First-principles data

* L10 GaTi: PBEsol electronic density of states near the Fermi level (within about 0.2 eV) 0.699 states/eV per atom, mean Fermi velocity ⟨vF⟩ 4.253 10⁵ m/s